Calculated properties

We ran DFT (r2SCAN) on monoclinic Ti₅Ta₂Al₂ intermetallic (#12) and found that its quadrupole coupling size (Al) is 3.41 MHz and its highest NQR line (Al) is 1.02 MHz.
When orthorhombic TiV₂Ga₃ intermetallic (#65) is calculated with DFT (r2SCAN), the quadrupole coupling size (V) is 2.42 MHz and the highest NQR line (V) is 0.518 MHz.
We ran DFT (r2SCAN) on tetragonal ScMnRh₂ intermetallic (#123) and found that its quadrupole coupling size (Mn) is 3.71 MHz, its highest NQR line (Mn) is 1.11 MHz, its field gradient Vzz (Rh) is 0.80 ×10²¹ V/m² and its field gradient's asymmetry (Rh) is 0.00.
When tetragonal CaPdGa₆ intermetallic (#123) is calculated with DFT (r2SCAN), the quadrupole coupling size (Pd) is 27.4 MHz and the highest NQR line (Pd) is 8.23 MHz.